DFT results

| crystal | space group | functional | surface energy [J/m2] | measured |
|---|---|---|---|---|
| Cu$_3$AsS$_4$ (1 1 1) | #121 | r2SCAN meta-GGA | 0.38 | - |
| corundum-type diindium trioxide (01$\bar{1}$2) | - | r2SCAN meta-GGA | 1.32 | - |
| 8H-carborundum (11$\bar{2}$0) | #186 | r2SCAN meta-GGA | 3.12 | SiC (phase not stated): mean surface energy = 2.8 J/m² (ceramic) |
| Sc$_2$IrIn$_8$ (1 0 1) | #123 | r2SCAN meta-GGA | 0.84 | - |